Simulation summary

At the r2SCAN meta-GGA level, a Ga-on-In substitution next to a F-on-O substitution in c-In2O3 (net charge +1, at the In lattice position having 6 O atoms 2.13 to 2.23 Å away) (remark: such values missed their lab check) shows an initial-state O 1s binding-energy shift from the perfect crystal (one atom 2.0 Å from the defect's centre, the lower in value of 2 sorts there) of 0.52 eV, an initial-state O 1s binding-energy shift from the perfect crystal (one atom 2.0 Å from the defect's centre, the higher in value of 2 sorts there) of 0.61 eV, an initial-state O 1s binding-energy shift from the perfect crystal (one atom 2.1 Å from the defect's centre) of 0.57 eV, an initial-state O 1s binding-energy shift from the perfect crystal (one atom 2.8 Å from the defect's centre) of 0.34 eV, an initial-state O 1s binding-energy shift from the perfect crystal (one atom 3.2 Å from the defect's centre) of 0.40 eV and an initial-state O 1s binding-energy shift from the perfect crystal (one atom 3.3 Å from the defect's centre) of 0.49 eV.
According to r2SCAN + transition-state theory, H interstitial in amorphous In-Ga-Zn-O (In:Ga:Zn = 2:3:1) (sample #3, 174 atoms) (remark: a learned potential made the glass; the activation energy is too high, to judge by measurements) has an activation energy of the defect's diffusivity (charge +1, 100 to 400 °C) of 1.03 eV and a log10 of the diffusivity's Arrhenius prefactor in cm²/s (charge +1, 100 to 400 °C) of -2.3.
According to HSE06 hybrid DFT, a N-on-O substitution in o-HfO2 (space group Pca2_1, no. 29) (site 4a, local environment Hf: 3, O: 1, mean bond length at the site 2.21 Å) (remark: a further charge may be stable; a charge may not be stable; the carriers may be the host's own; not checked against measurements) has a highest stable charge of 5 e.
According to scalar-relativistic r2SCAN, a free pair of neutral gallium and ruthenium atoms (most stable electronic state found) has a highest occupied orbital energy (0.7 Å apart) of -4.41 eV, a highest occupied orbital energy (0.8 Å apart) of -4.43 eV, a highest occupied orbital energy (0.9 Å apart) of -4.32 eV, a highest occupied orbital energy (1 Å apart) of -4.19 eV, a highest occupied orbital energy (1.1 Å apart) of -4.12 eV and a highest occupied orbital energy (1.2 Å apart) of -3.99 eV.
At the DFT (PBEsol) level, a 6-atom Ru cluster on Rh(111) (lowest flat-lying form) shows a shortest Ru-Ru distance within the cluster of 2.48 Å, a shortest distance to a surface Rh atom of 2.51 Å, a net Bader charge on the cluster of 0.49 e, a net Hirshfeld spin moment on the cluster of 0.0 μB and an adhesion energy against the free cluster frozen in this shape (positive if bound) of 18.08 eV.
At the PW6B95-D3(BJ)//ωB97X-D3(BJ) level, an intermediate minimum on the potential energy surface for the gas-phase ligand exchange TaF5 + AlCl3 → TaClF4 + AlCl2F (2S+1 = 1, both reactant-side and product-side bonds present) (remark: not checked against measurements) shows an enthalpy at 298 K relative to the separated reactants of -125.6 kJ/mol.
At the r2SCAN+rVV10 level, the reaction F* + H* → HF (ligand's removal by adsorbed hydrogen; following HF → F* + H*) on clean Ru(0001) (1.01 nm² surface cell) shows a Bader charge of the reacting F atom at the transition state of -0.65 e and a Bader charge of the reacting H atom at the transition state of 0.19 e.
According to r2SCAN ΔSCF on r2SCAN+rVV10 geometries, a C atom (in C6H18HfN3; bonded to 3 H and N; one of 6 alike) of the adsorbed product of the step O-H* + Hf(NMe2)4 → O-Hf(NMe2)3* + HNMe2 on AlN(10-10), with one OH on each top Al and one H on each top N (coverage 1.08 per nm²) (remark: its lab check passed, but had no case like this; the surface is metastable, as it has a lower form; the product may have lower forms) has a core-level C 1s binding energy (from the vacuum level of the adsorbate-free surface, calibrated to one measured line) of 289.82 eV.
According to HSE06 on r2SCAN geometries, an O atom (bonded to 4 In; 3.31 Å from the defect) at interstitial H (charge -1; as a hydroxyl; nearest metals Zn at 2.7 Å, In at 2.7 Å, In at 2.8 Å, Zn at 2.8 Å and In at 3.0 Å) in amorphous In-Zn-O with In:Zn = 1:1 (remark: such values missed their lab check; a learned potential made the glass; it may ionize in a larger cell; metals trap two of the electrons, and in HSE06 such forms are almost never as stable as charge +1; includes a lasting rearrangement of the glass) has a quadrupole coupling C_Q of ¹⁷O of 1.92 MHz.
According to HSE06 hybrid DFT, polar orthorhombic (Pca21) ZrO2 with La on 3.12% of the cation sites, Ga on 3.12% of the cation sites and compensating vacancies on 1.56% of the O sites (stress-free, one quasi-random Zr30LaGaO63 cell, single domain, axis 1 the long one and 3 along the polarization as counted from fluorite) (remark: not checked against measurements) has a piezoelectric constant e33 of -1.44 C/m², a piezoelectric constant e31 of -1.82 C/m², a piezoelectric constant e32 of -1.90 C/m², a piezoelectric constant e15 of -0.27 C/m² and a piezoelectric constant e24 of 0.54 C/m².
According to transition-state theory on ωB97M-V//r2SCAN+rVV10, the reaction O-H* + HfCpCl3 → O-Hf(C5H5)Cl2* + HCl (HfCpCl3 = trichloro(cyclopentadienyl)hafnium) on amorphous SiO2 surface with an OH density of 4.1 nm⁻² (A = 1.45 nm², P = 10 Pa) (remark: r2SCAN+rVV10 missed its lab check on sticking probabilities; a lower path may exist; one patch of a glass that a learned potential made; the slab has a lower form) has a Arrhenius activation energy of the reaction from the adsorbed state (250 °C) of 0.80 eV, a log10 of the rate constant of the reaction from the adsorbed state in s⁻¹ (250 °C) of 5.0, a log10 of the reverse rate constant in s⁻¹ (250 °C) of 7.0 and a log10 of the reaction probability per collision (250 °C) of -2.8.
According to DFT (PBEsol), substitutional W in fcc Au (remark: this method missed its lab check) has a relaxation volume of -1.1 Å³, a slope of the formation energy with tensile biaxial strain in the (111) plane of 7 meV/% and a slope of the formation energy with tensile strain under uniaxial stress along [100] of 1 meV/%.
According to RPBE//rev-vdW-DF2, the reaction Rh(CH2CCH2)(CO)2* → Rh(CO)2* + CH2CCH2* on Si-terminated MnP-type RhSi(011) (axes b < a < c) (remark: this method puts whole depositions too far uphill) has a reaction energy (each species adsorbed separately) of -0.06 eV.
According to r2SCAN+rVV10, the etch step *GaCl + *N + HF(g) + H2O(g) → *GaCl-F + *N-H + H2O(g) (HF splitting its H-F bond over GaCl and N, with H2O as the proton's relay) on GaN(0001), with three Cl for every four top Ga atoms (at a site where one N atom starts bonded to Ga at 1.93, Ga at 1.94, Ga at 1.95, Ga at 1.98 Å, 1.05 nm² cell) (remark: other bonds change too; the polar slab has an unscreened field; the product isn't quite the equation's) has a zero-point correction to the reaction energy (from the separated reactants to the separated products) of 0.11 eV.
According to detailed balance with unit sticking on r2SCAN+rVV10//rev-vdW-DF2, HN(CH3)2 adsorbed on Si-terminated CoSi2(111) (remark: the same calculation in rev-vdW-DF2 missed its lab check on binding energies) has a log10 of the desorption rate constant in s⁻¹ (200 °C) of 2.7, a log10 of the desorption rate constant in s⁻¹ (300 °C) of 5.1 and a log10 of the desorption rate constant in s⁻¹ (400 °C) of 6.8.
According to LAK on r2SCAN geometries, an O atom (bonded to 3 In and 1 Zn at 1.98 to 2.23 Å) in amorphous mixed oxide of indium, gallium and zinc in the atomic proportions 3:1:2 (defect-free, melt-quenched sample 1) (remark: such values missed their lab check; a learned potential made the glass) has a quadrupole coupling C_Q of ¹⁷O of 2.10 MHz.
At the PBE0-D3(BJ)//ωB97X-D3(BJ) level, dissociative electron ionisation of an isolated SeBr(NH2) molecule giving neutral Se(NH2), Br⁺ and 2 outgoing electrons (remark: not checked against measurements) shows a thermochemical threshold energy at 0 K of 13.91 eV.
According to PBE0-D3(BJ)//ωB97X-D3(BJ), gaseous Rh(OAc)⁺ (doublet, cation of: (acetato)rhodium) has an electronic energy of the quartet relative to the doublet of 0.33 eV.
At the r2SCAN meta-GGA level, the Zn vacancy next to a S-on-O substitution in zincite (ZnO) (q = -2) (remark: such values missed their lab check, which had only other elements) shows an initial-state Zn 2p binding-energy shift from the perfect crystal (mean over 3 atoms 2.7 Å from the defect's centre) of -0.33 eV, an initial-state Zn 2p binding-energy shift from the perfect crystal (one atom 3.0 Å from the defect's centre) of -0.91 eV, an initial-state Zn 2p binding-energy shift from the perfect crystal (mean over 4 atoms 3.3 Å from the defect's centre) of -0.94 eV, an initial-state Zn 2p binding-energy shift from the perfect crystal (mean over 2 atoms 3.6 Å from the defect's centre) of -0.87 eV and an initial-state Zn 2p binding-energy shift from the perfect crystal (mean over 2 atoms 3.9 Å from the defect's centre) of -0.92 eV.
At the rev-vdW-DF2 level, O2* on Ir(111) at an acac precoverage of 3.1 nm⁻² (1.61 nm² cell, acac: acetylacetonate) (remark: the layer rearranges into a lower form than its reference; an adsorbed state may be short-lived; the layer has a lower arrangement that the search missed; the search may have missed a lower arrangement of the layer) shows a shortest bond from adsorbate O to surface Ir of 1.97 Å and a O-O bond length within the adsorbate of 1.44 Å.
According to PBE0-D3(BJ)/SMD//B3LYP-D4, the aqueous oxidation of the Si-Si bond of SiH(OH)2-SiH3 (a cluster model of silicon) by HO2⁻ (3 further explicit waters, etchant at 1 mol/L, multistep oxidation) (remark: this method missed its lab check; the change with temperature is unreliable) has a log10 of the Eyring rate per bond in s⁻¹ (80 °C, 1 mol/L of etchant) of 7.4.
At the HSE06 (relaxed in HSE06) level, an O vacancy with two H inside, in amorphous InGaZnO (cation ratio In:Ga:Zn = 2:1:1) (remark: a learned potential made the glass; not checked against measurements; a larger cell would probably lower r2SCAN's barrier at some sites) shows a standard deviation over sites of the lowest single-hop barrier (charge 0, from two H on metals to H2) of 0.23 eV.
According to RPBE//rev-vdW-DF2, the reaction MoO2Cl2* + SiH3* → MoO2Cl* + SiH3Cl* on Si-terminated tetragonal MoSi2(112) (remark: this method puts whole depositions too far uphill; the surface itself rearranges) has a reaction energy (each species adsorbed separately) of -0.13 eV.
At the r2SCAN + spin-orbit coupling + Boltzmann transport with a constant mean free path level, hcp Sr (relaxed using the r2SCAN functional) (remark: not checked against measurements) shows a transverse orbital magnetoresistance Δρ/ρ (averaged over three axes, with field times mean free path at 100 T nm) of 3.8 %, a transverse orbital magnetoresistance Δρ/ρ (averaged over three axes, with field times mean free path at 1000 T nm) of 88 %, a longitudinal orbital magnetoresistance Δρ/ρ (averaged over three axes, with field times mean free path at 100 T nm) of 1.4 % and a longitudinal orbital magnetoresistance Δρ/ρ (averaged over three axes, with field times mean free path at 1000 T nm) of 30 %.